## reaction Si(CH3)(N(C(CH3)(NCH3))(CH3))* → Me-amd* + SiCH3* on Ru(0001), Me-amd: N,N'-dimethylacetamidinate
harmonic transition-state theory on rev-vdW-DF2 results
remark: this method missed its lab check on barriers
log10 of the forward rate constant in s⁻¹ (200 °C): 10.2
log10 of the forward rate constant in s⁻¹ (300 °C): 10.8
log10 of the forward rate constant in s⁻¹ (400 °C): 11.2
log10 of the backward rate constant in s⁻¹ (300 °C, per site at unit coverages): 7.2

## MoOF* → MoO* + F* on Mo(110)
harmonic transition-state theory on r²SCAN+rVV10//rev-vdW-DF2 results
remark: the same calculation in rev-vdW-DF2 missed its lab check on barriers
log10 of the forward rate constant in s⁻¹ (200 °C): 4.5
log10 of the forward rate constant in s⁻¹ (300 °C): 5.9
log10 of the forward rate constant in s⁻¹ (400 °C): 6.9
log10 of the backward rate constant in s⁻¹ (300 °C, per site at unit coverages): 9.8

## dissociation of adsorbed SiH2Cl into adsorbed SiHCl and adsorbed H on the Si-terminated (021) surface of C49-TiSi2 (indexed with a < c < b)
harmonic transition-state theory on RPBE//rev-vdW-DF2 results
remark: the barrier may be too low, as DFT didn't follow the whole path
log10 of the forward rate constant in s⁻¹ (200 °C): 7.5
log10 of the forward rate constant in s⁻¹ (300 °C): 8.5
log10 of the forward rate constant in s⁻¹ (400 °C): 9.2
log10 of the backward rate constant in s⁻¹ (300 °C, per site at unit coverages): 6.5

## the reaction Ti(cyclo[CCHCHCHCH])(Cp)* → Ti(Cp)* + cyclo[CCHCHCHCH]* on Al-terminated Al3Ti(110)
harmonic transition-state theory on r²SCAN+rVV10//rev-vdW-DF2 results
remark: the same calculation in rev-vdW-DF2 missed its lab check on barriers
log10 of the forward rate constant in s⁻¹ (200 °C): 7.6
log10 of the forward rate constant in s⁻¹ (300 °C): 8.6
log10 of the forward rate constant in s⁻¹ (400 °C): 9.3
log10 of the backward rate constant in s⁻¹ (300 °C, per site at unit coverages): 10.2

## CCHCHCHC* → CCHCHCC* + H* on Ir(211)
harmonic transition-state theory on rev-vdW-DF2 results
remark: this method missed its lab check on barriers
log10 of the forward rate constant in s⁻¹ (200 °C): 5.9
log10 of the forward rate constant in s⁻¹ (300 °C): 7.2
log10 of the forward rate constant in s⁻¹ (400 °C): 8.1
log10 of the backward rate constant in s⁻¹ (300 °C, per site at unit coverages): 6.1

## CH2CHCO* → CH2CCO* + H* on Rh(111)
harmonic transition-state theory on RPBE//rev-vdW-DF2 results
log10 of the forward rate constant in s⁻¹ (200 °C): 7.5
log10 of the forward rate constant in s⁻¹ (300 °C): 8.7
log10 of the forward rate constant in s⁻¹ (400 °C): 9.5
log10 of the backward rate constant in s⁻¹ (300 °C, per site at unit coverages): 7.4

## CH3CH2CH2* → CH3CH2CH* + H* on Co(0001)
harmonic transition-state theory on r²SCAN+rVV10//rev-vdW-DF2 results
remark: the same calculation in rev-vdW-DF2 missed its lab check on barriers
log10 of the forward rate constant in s⁻¹ (200 °C): 7.1
log10 of the forward rate constant in s⁻¹ (300 °C): 8.2
log10 of the forward rate constant in s⁻¹ (400 °C): 9.0
log10 of the backward rate constant in s⁻¹ (300 °C, per site at unit coverages): 7.9

## reaction Al(N(CH3)2)3* + Co(tmeda)Cl2* → Al(N(CH3)2)3Cl* + Co(tmeda)Cl* on Al/Co-terminated CoAl(110), tmeda: tetramethylethylenediamine
harmonic transition-state theory on RPBE//rev-vdW-DF2 results
remark: may include the slab's own magnetism; close to its periodic image, so may depend on the cell's size; the barrier may be far too high, as the path may not begin at the reactant's lowest pose; no saddle, as the path falls straight to the products
log10 of the forward rate constant in s⁻¹ (200 °C, per site at unit coverages): -6.9
log10 of the forward rate constant in s⁻¹ (300 °C, per site at unit coverages): -3.9
log10 of the forward rate constant in s⁻¹ (400 °C, per site at unit coverages): -1.7
log10 of the backward rate constant in s⁻¹ (300 °C, per site at unit coverages): -0.5